We ran GGA-PBE on VMoC2 (space group P63/mmc) and found that its volumetric mass density is 7.35 g/cm3, its energy of cohesion is 7.13 eV per atom and its electronic DOS g(EF) is 0.41 per eV per atom.
We ran GGA-PBE on LuZrNS (space group R3m) and found that its volumetric mass density is 8.29 g/cm3, its energy relative to the most stable decomposition products is 53 meV atom⁻¹, its energy of cohesion is 6.40 eV per atom and its electronic DOS g(EF) is 0.07 per eV per atom.
We ran r²SCAN+D4 on LaSeF (space group P63/mmc) and found that its volumetric mass density is 6.23 g/cm3 and its energy relative to the most stable decomposition products is -21 meV atom⁻¹.
We ran r2SCAN meta-GGA on ScPtP (space group P63/mmc) and found that its volumetric mass density is 8.81 g/cm3, its energy relative to the most stable decomposition products is 34 meV atom⁻¹, its energy of cohesion is 5.69 eV per atom and its electronic DOS g(EF) is 0.43 per eV per atom.
We ran HSE06 hybrid DFT on Co3MnF12 (space group P-1) and found that its volumetric mass density is 3.71 g/cm3.
When Co4Mn5S8Cl2 (space group P-4m2) is calculated with r²SCAN+rVV10, the volumetric mass density is 3.61 g/cm3, the energy relative to the most stable decomposition products is 57 meV atom⁻¹ and the energy of cohesion is 4.27 eV per atom.
We ran r2SCAN meta-GGA on VCrC2 (space group R-3m) and found that its volumetric mass density is 5.93 g/cm3, its energy relative to the most stable decomposition products is 93 meV atom⁻¹, its energy of cohesion is 6.06 eV per atom and its electronic DOS g(EF) is 0.31 per eV per atom.
When Sc2Pb (space group P63/mmc) is calculated with r2SCAN meta-GGA, the volumetric mass density is 6.99 g/cm3, the energy relative to the most stable decomposition products is 38 meV atom⁻¹, the energy of cohesion is 4.12 eV per atom and the electronic DOS g(EF) is 0.37 per eV per atom.
We ran r²SCAN+rVV10 on Na3Au3Sb2 (space group R-3m) and found that its volumetric mass density is 7.65 g/cm3, its energy of cohesion is 2.94 eV per atom and its electronic DOS g(EF) is 0.02 per eV per atom.
We ran r2SCAN meta-GGA on cubic NaMn7O12 and found that its volumetric mass density is 5.13 g/cm3, its energy relative to the most stable decomposition products is 0 meV atom⁻¹, its energy of cohesion is 4.96 eV per atom and its electronic DOS g(EF) is 0.20 per eV per atom.
We ran GGA-PBE on La4PtO5 (space group P-3m1) and found that its volumetric mass density is 7.48 g/cm3, its energy relative to the most stable decomposition products is 64 meV atom⁻¹ and its energy of cohesion is 6.78 eV per atom.
We ran r2SCAN meta-GGA on Ga2Ge2Se (space group I41/amd) and found that its volumetric mass density is 5.09 g/cm3, its energy relative to the most stable decomposition products is 18 meV atom⁻¹, its energy of cohesion is 3.46 eV per atom and its electronic DOS g(EF) is 0.01 per eV per atom.
We ran GGA-PBE on LuOBr (space group R-3m) and found that its volumetric mass density is 6.72 g/cm3, its energy relative to the most stable decomposition products is -57 meV atom⁻¹ and its energy of cohesion is 5.74 eV per atom.
We ran GGA-PBE on K2MgBeF6 (space group Fm-3m) and found that its volumetric mass density is 3.19 g/cm3, its energy relative to the most stable decomposition products is 155 meV atom⁻¹ and its energy of cohesion is 4.45 eV per atom.
We ran r²SCAN+U on Rb2PaWO6 (space group I4/mmm) and found that its volumetric mass density is 7.63 g/cm3 and its energy relative to the most stable decomposition products is 52 meV atom⁻¹.
When TaSbO3 (space group C2/m) is calculated with r²SCAN+D4, the volumetric mass density is 6.62 g/cm3 and the energy relative to the most stable decomposition products is 185 meV atom⁻¹.
When LiCr4O2N3 (space group R-3m) is calculated with r2SCAN meta-GGA, the volumetric mass density is 5.43 g/cm3, the energy relative to the most stable decomposition products is 9 meV atom⁻¹ and the energy of cohesion is 5.04 eV per atom.
When CsIClF3 (space group Immm) is calculated with r²SCAN+rVV10, the volumetric mass density is 4.07 g/cm3 and the energy of cohesion is 2.86 eV per atom.
When Na2LiPb (space group P63/mmc) is calculated with r2SCAN meta-GGA, the volumetric mass density is 3.88 g/cm3, the energy of cohesion is 1.86 eV per atom and the electronic DOS g(EF) is 0.79 per eV per atom.
We ran r2SCAN meta-GGA on CaPd2Si (space group R-3m) and found that its volumetric mass density is 6.02 g/cm3, its energy relative to the most stable decomposition products is 118 meV atom⁻¹, its energy of cohesion is 4.47 eV per atom and its electronic DOS g(EF) is 0.50 per eV per atom.
When MnPtBe4 (space group F-43m) is calculated with r2SCAN meta-GGA, the volumetric mass density is 8.06 g/cm3, the energy relative to the most stable decomposition products is -42 meV atom⁻¹, the energy of cohesion is 4.53 eV per atom and the electronic DOS g(EF) is 0.01 per eV per atom.
We ran r2SCAN meta-GGA on KFe4S5 (space group C2/m) and found that its volumetric mass density is 2.90 g/cm3, its energy relative to the most stable decomposition products is 0 meV atom⁻¹ and its energy of cohesion is 4.19 eV per atom.
We ran r2SCAN meta-GGA on Cs2MnPdF6 (space group Fm-3m) and found that its volumetric mass density is 5.42 g/cm3 and its energy of cohesion is 3.93 eV per atom.
When Mg5O4Te (space group P4/nmm) is calculated with r²SCAN+rVV10, the volumetric mass density is 3.85 g/cm3, the energy relative to the most stable decomposition products is 205 meV atom⁻¹ and the energy of cohesion is 4.72 eV per atom.
We ran r²SCAN+rVV10 on TlBO2 (space group P21) and found that its volumetric mass density is 6.32 g/cm3, its energy relative to the most stable decomposition products is 52 meV atom⁻¹ and its energy of cohesion is 5.52 eV per atom.
When NaSrRu4Ge4 (space group F222) is calculated with r2SCAN meta-GGA, the volumetric mass density is 6.64 g/cm3, the energy relative to the most stable decomposition products is 29 meV atom⁻¹, the energy of cohesion is 4.71 eV per atom and the electronic DOS g(EF) is 0.29 per eV per atom.
When Ag2PdBr6 (space group C2/m) is calculated with r²SCAN+rVV10, the volumetric mass density is 5.68 g/cm3, the energy relative to the most stable decomposition products is -7 meV atom⁻¹ and the energy of cohesion is 2.56 eV per atom.
When HfFeAs (space group Pnma) is calculated with r2SCAN meta-GGA, the volumetric mass density is 11.04 g/cm3, the energy of cohesion is 5.30 eV per atom and the electronic DOS g(EF) is 0.392 per eV per atom.
When ZrMnFeIr5 (space group P4/mmm) is calculated with r2SCAN meta-GGA, the volumetric mass density is 16.65 g/cm3, the energy relative to the most stable decomposition products is 69 meV atom⁻¹, the energy of cohesion is 6.65 eV per atom and the electronic DOS g(EF) is 0.67 per eV per atom.
When Ba3Fe2O7 (space group Pm) is calculated with r²SCAN+U, the volumetric mass density is 6.02 g/cm3 and the energy relative to the most stable decomposition products is 22 meV atom⁻¹.
We ran r2SCAN meta-GGA on InNbO3 (space group R3m) and found that its volumetric mass density is 6.19 g/cm3, its energy relative to the most stable decomposition products is 180 meV atom⁻¹ and its energy of cohesion is 5.64 eV per atom.
When CsNiO2 (space group P-1) is calculated with r²SCAN+U, the volumetric mass density is 4.24 g/cm3 and the energy relative to the most stable decomposition products is 31 meV atom⁻¹.